Simulation summary

According to r²SCAN, Cs2PbCl2At2 (space group I4/mmm, tetragonal) (-1% uniaxial strain parallel to [110]) has a static dielectric constant of 10.7.
According to GGA-PBEsol, In3Al2P4As (space group Imm2, orthorhombic) (remark: doubtful) has a static dielectric constant of 12.8.
At the GGA-PBEsol level, Be4Se3O (space group P-43m, cubic) (-1% uniaxial strain parallel to [110]) shows a static dielectric constant of 9.7.
According to GGA-PBEsol, ZnAl6SiN8 (space group P-42m, tetragonal) has a static dielectric constant of 9.2.
At the GGA-PBEsol level, CaHSCl (space group P63mc, hexagonal) shows a static dielectric constant of 5.4.
At the GGA-PBEsol level, zirconium germanate (ZrGeO4) (space group Cmmm, orthorhombic) (biaxial ε∥ = -3%, (001) plane) shows a static dielectric constant of 24.2.
According to r²SCAN, CaCdHf2O6 (space group Imm2, orthorhombic) has a static dielectric constant of 33.6.
According to GGA-PBEsol, tetragonal yttrium niobate (-1.5% uniaxial strain parallel to [001]) has a static dielectric constant of 21.8.